GaAlO3 (Cm) / PBE / enthalpy of formation: -2.4 eV atom⁻¹
zinc-blende AlSb, (110) facet, 8.7 Å thick layer / SevenNet-l3i5 (machine-learned potential) / specific surface energy: 0.5 J m-2
InAlPSb (P3m1, #156), neutral Sb vacancy (V<sub>Sb</sub>), pure-element reservoirs, 36-atom supercell / PBE (remark: doubtful: it includes the strain energy of another functional's geometry) / formation energy E<sub>f</sub>: 2.7 eV
W2B (I4/mcm), under -2% of biaxial strain in the (001) plane / r2SCAN / mean density of states in a window of roughly ±0.4 eV centred on E<sub>F</sub>: 0.500 states/eV per atom
TaNbV<sub>2</sub>O<sub>10</sub> (Pm, #6) / PBE / volume: 16 A^3/atom
SnPbGe<sub>2</sub>Se<sub>2</sub>S<sub>2</sub> (Pm, #6) / rVV10 / mean nearest-neighbor distance d<sub>NN</sub>(S): 2.408 Å
HfSSe, 2D form / PBE (remark: doubtful) / ionization potential: 5.9 eV
Li4NF (I41/a) / PBEsol / computed VBM–CBM gap: 2.2 eV